MACE-MPA-0 (machine-learned potential) gives TiAlO3 in R3c, rhombohedral a G$_{VRH}$ of 81.18 GPa, an E$_{VRH}$ of 214.2 GPa, a C$_{11}$ of 354.9 GPa, a C$_{12}$ of 187.0 GPa, a C$_{13}$ of 118.7 GPa and a C$_{33}$ of 261.1 GPa. PBE predicts that the (11$\bar{2}$0) facet of HgCdSTe in R3m (8.7 Å thick film) has an E$_{vac}$ − E$_{VBM}$ of 5.34 eV. PBE predicts that the (100) facet of rutile-type chromium(IV) oxide (4.4 Å thick film) has a mean NN distance of 1.796 angstrom, a geometric slab thickness excluding atomic radii of 3.923 angstrom and a shortest interatomic distance d$_{min}$ of 1.790 angstrom. WC gives cadmium aluminum gallium sulfide (Cd$_2$AlGa$_3$S$_8$) in C2 (remark: doubtful: it includes the strain energy of another functional's geometry) an energy relative to the composition-weighted average of CdGa$_2$S$_4$ and CdAl$_2$S$_4$ in their I$\bar{4}$ forms of 0.467 meV/atom. PBE gives the (11$\bar{2}$0) facet of Ni$_2$SSe in P$\bar{6}$m2 (7.1 Å thick film) a mean NN distance of 2.255 angstrom, a geometric slab thickness excluding atomic radii of 7.634 angstrom and a shortest interatomic distance d$_{min}$ of 2.210 angstrom. SevenNet-l3i5 (machine-learned potential) predicts that Sc3Al2InN6 in Pmm2 has a formation energy from the elements of -1.23 eV atom⁻¹. MACE-MPA-0 (machine-learned potential) gives a neutral Sc-on-Re antisite in ScTaReZn in F-43m (32-atom cell, from the pure elements) a ΔE$_f$ of 1.50 eV. PBE predicts that the (100) facet of intermetallic CoPd in C2/m (4.4 Å thick film) has a calculated bandgap of 0.00 eV. Experiment gives bulk Pd0.5Co0.5 (alloy) a band gap of 0 eV (metallic, no gap). SevenNet-0+D3(BJ) (machine-learned potential) gives a 2D sheet of Sn$_3$GeSSe$_7$ in Pm (1 monolayer) a cleavage energy E$_{cl}$ of 0.30 J/m2. MACE-MPA-0 (machine-learned potential) gives Ga$_2$B$_3$N$_2$P$_3$ in Cm a G$_{VRH}$ of 35.58 GPa, an E$_{VRH}$ of 91.89 GPa and a max. Γ phonon freq. (computed cell) of 743.0 cm-1. PBEsol gives the (0001) facet of intermetallic Fe$_2$Ni in P$\bar{3}$m1 (4.8 Å thick film) a surface energy γ of 2.52 J/m2. PBEsol gives the (100) surface of SrPbHf2O6 in I-42m (11.4 Å film) an E$_{vac}$ − E$_{VBM}$ of 5.74 eV.